First-principles data

cubic NaLi2Sb [F-43m, no. 216]; DFT (r2SCAN); formation energy per atom -0.58 eV/atom
orthorhombic Cs2SnAs2 [Ibam, no. 72]; DFT (r2SCAN); formation energy per atom -0.58 eV/atom
hexagonal SrPdAg [P-6m2, no. 187]; DFT (r2SCAN); formation energy per atom -0.41 eV/atom
RbTaO2(OH)2 [P31m]; DFT-PBEsol; formation energy per atom -2.07 eV/atom